DFT results

ZrGe in Fm-3m
functional: r2SCAN+rVV10, quasi-harmonic to first order
mean linear thermal expansion at 300 K by r2SCAN: 7.5 10⁻⁶/K
mean linear thermal expansion from 300 to 1000 K by r2SCAN: 7.9 10⁻⁶/K
mean Grüneisen parameter at 300 K by r2SCAN: 1.37

SnSr$_2$SiO$_6$ in Fm$\bar{3}$m
functional: DFT-HSE06
volume: 11 Å³ per atom

NbRhO$_4$ in I4$_1$md
functional: DFT-r2SCAN
volume: 11 Å³ per atom

Ca$_4$Sr$_5$C$_9$S$_3$ in P2$_1$
functional: BEEF-vdW
volume: 20 Å³ per atom

HgZnAsO4 in P-1
functional: r2SCAN+rVV10
formation energy: -1.3 eV per atom

Ba2Cu2Ga in R-3m
functional: DFT-r2SCAN
density: 5.04 g/cm³
cohesive energy: 3.14 eV/atom

V3Te4 in C2/m
functional: DFT-PBEsol
net magnetic moment: 0.0 μB per atom

Zn$_3$Pd$_2$Sr in P6/mmm
functional: DFT-r2SCAN
net magnetic moment: 0.0 μB per atom